Calculated properties

transition-state theory on rev-vdW-DF2//r²SCAN+rVV10 gives HfCl4 adsorbed on a full inhibitor layer of (dimethylamino)dimethyl(octyl)silane (bound by SiMe2(nOct)(NMe2) → SiC12H28N* + ½ H2; 1.3 per nm²) on bare Cu(111) (1.48 nm² cell, gas at 10 Pa) (remark: not checked against measurements; with estimated vibrations) a log10 of the equilibrium site occupancy (fraction of sites) by the intact molecule at 250 °C, neglecting reactions of -9.8. r²SCAN+rVV10 gives a full inhibitor layer of ethanol (bound by EtOH → C2H5O* + ½ H2) on bare Mo(110) slab (A = 1.54 nm², θ = 5.9 molecules nm⁻²) a workfunction of 2.32 eV. transition-state theory on PBEsol predicts that an Ir adatom on Rh(110) (remark: the same calculation in r2SCAN+rVV10 missed its lab check on barriers; functionals disagree on its spin; the prefactor is assumed, and may be tenfold off) has an adatom-surface atom exchange rate per path at 25 °C of 0.062 s⁻¹, an adatom-surface atom exchange rate per path at 100 °C of 30 s⁻¹, an adatom-surface atom exchange rate per path at 250 °C of 33000 s⁻¹ and an adatom-surface atom exchange rate per path at 400 °C of 1.6e+06 s⁻¹. ωB97M-V/C-PCM//B3LYP-D4 with no outer waters predicts that the displacement of 3 H2O from [Sr(H2O)9]²⁺(aq) by C6H4O2²⁻(aq) to form [Sr(C6H4O2)(H2O)6](aq) (ligand, in any protonation state: catecholate) (remark: the same calculation in ωB97M-V/SMD missed its lab check) has a log10 K_assoc at T = 25 °C of 20.6. scalar-relativistic r²SCAN gives the Cd–Pt pair (neutral atoms, isolated) (lowest-energy spin-unrestricted solution found) a ⟨S²⟩(R = 0.4 Å) of 2.01, a ⟨S²⟩(R = 0.45 Å) of 2.09, a ⟨S²⟩(R = 0.5 Å) of 2.01, a ⟨S²⟩(R = 0.6 Å) of 0.00, a ⟨S²⟩(R = 0.7 Å) of 0.00 and a ⟨S²⟩(R = 0.8 Å) of 0.00. optB88-vdW//r²SCAN+rVV10 predicts that the reaction TiCl4 → TiCl3* + Cl* at a full inhibitor layer of butanethiol (bound by BuSH → C4H9S* + ½ H2; 5.6 per nm²) on TiN(100) (clean surface) (cell footprint 1.78 nm²) (remark: not checked against measurements; from a constrained structure, not a true saddle; the inhibitors move aside, over an unknown barrier; the reference layer relaxed to a lower form; the top may be a constrained point on the way into the layer) has an apparent activation energy relative to the separated reactants of 2.22 eV and a ΔETS = ETS(with inhibitor) − ETS(without inhibitor), best site on each surface of 5.02 eV. PBE0-D3(BJ)/SMD//B3LYP-D4 gives the aqueous cleavage of the P-O bond of PH(O)(OCH2CH3)-OCH2CH3 by OH⁻ (3 further explicit waters, etchant at 1 mol/L, associative path) (remark: this method missed its lab check) a largest free energy barrier at 25 °C measured from the reactants or any preceding minimum of 70.9 kJ/mol and a log10(k_Eyring/s⁻¹) per bond at 25 °C with 1 mol/L etchant of 0.4. r²SCAN+rVV10 gives NH3 adsorbed on H-terminated Ge(110), with one H on each top Ge atom (not dissociated, surface concentration 0.74E14 cm-2) (remark: not checked against measurements) an Ead (negative values indicate attraction to the surface) of -0.16 eV. HSE06 (relaxed in HSE06) gives O interstitial in amorphous In2O3 (site that at defect charge 0 hosts a peroxo group, with three O–In bonds of 2.21, 2.45 and 2.57 Å from one O and two of 2.18 and 2.23 Å from the other) (remark: a learned potential made the glass; not checked against measurements, and a related check on crystals missed; one site in one model; a lower form of another sort isn't counted; the glass itself moved as HSE06 relaxed it) an effective correlation energy U of -1.23 eV. r²SCAN gives hydrogen at an interstitial site next to hydrogen at an interstitial site in hafnon (HfO4Si) (charge -2, C2 symmetry, local vibrational mode: the highest of 4, shared by the defect's H and H) a proportion of the vibrational mode's kinetic energy carried by one atom of the defect's hydrogen pair of 0.49, a mode kinetic energy fraction on the second of the defect's two H atoms of 0.48 and an angle between the c axis and the displacement of one of the two H atoms in the defect of 64 degrees. CCSD(T)//ωB97X-D3(BJ) predicts that the gas-phase proton-transfer reaction WO2Cl2 + N2H4 → WO2(NH2NH)Cl + HCl (remark: the same calculation in ωB97M-V missed its lab check on transition metals' reaction enthalpies) has a ΔH of reaction at 298 K of 6.0 kJ/mol. ωB97M-V/SMD//B3LYP-D4 predicts that the second transition state in the aqueous oxidation of the Si-Si bond of SiH2(OH)-SiH2OH (a cluster model of silicon) by HO2⁻ (3 further explicit waters, etchant at 1 mol/L, multistep oxidation; at this point: Si-O forms, Si-Si breaks, O-O breaks and H transfer) has a WBI(Si–Si_leaving) of 0.73, an IAO atomic charge at the Si centre of 1.00 e and a net atomic charge of the leaving Si from IAO population analysis of 0.77 e.